PtGa (P213) | HSE06 + spin-orbit coupling | undoped Seebeck coefficient with scattering by density of states (300 K) 2 μV/K | undoped Seebeck coefficient with scattering by density of states (600 K) -13 μV/K | undoped Seebeck coefficient with scattering by density of states (900 K) -27 μV/K
MnAl2Te4 (I-42m), at T = 600 K | r2SCAN+rVV10 | lattice thermal conductivity 3.0 W/(m K) | isotopically pure lattice thermal conductivity 3.0 W/(m K) | lattice thermal conductivity in 100 nm grains 2.1 W/(m K) | lattice thermal diffusivity 2.3 mm²/s | isochoric heat capacity 1.30 MJ/(m³ K) | heat capacity weighted anharmonic linewidth percent of frequency 2.0
gadolinium aluminate perovskite, at T = 300 K | r2SCAN meta-GGA | frequency below which heat is carried (50%) 68 cm-1 | frequency below which heat is carried (90%) 362 cm-1
AgCd2GaSe4 (I-42m) | r2SCAN+rVV10 and r2SCAN | largest shear thickness coupling k2 3.1 % | largest clamped film e31f 0.27 C/m² | largest harvesting figure 0.8 GPa